{"formula": "OsSiTe", "sg": "P21/c", "xc": "a fit to the RPA's screening (on r²SCAN's bands)", "screening wave vector [Å⁻¹]": 1.39}
{"formula": "Bi2O3", "sg": "Pbca", "xc": "a fit to the RPA's screening (on r²SCAN's bands)", "screening wave vector [Å⁻¹]": 1.27}
{"formula": "Ge4Te5Zn", "sg": "P3m1", "xc": "a fit to the RPA's screening (on r²SCAN's bands)", "screening wave vector [Å⁻¹]": 1.18}
{"formula": "wurtzite Ge0.5Si0.5", "sg": "P63mc", "xc": "a fit to the RPA's screening (on r²SCAN's bands)", "screening wave vector [Å⁻¹]": 1.22}
{"formula": "CdGeSeTe", "sg": "P3m1", "xc": "a fit to the RPA's screening (on r²SCAN's bands)", "screening wave vector [Å⁻¹]": 1.18}
{"formula": "chalcopyrite CuGaS2", "xc": "a fit to the RPA's screening (on r²SCAN's bands)", "screening wave vector [Å⁻¹]": 1.30}
{"formula": "B1 OZn", "xc": "a fit to the RPA's screening (on r²SCAN's bands)", "screening wave vector [Å⁻¹]": 1.49}
{"formula": "BiCsO6Sc2", "sg": "R-3", "xc": "a fit to the RPA's screening (on r²SCAN's bands)", "screening wave vector [Å⁻¹]": 1.24}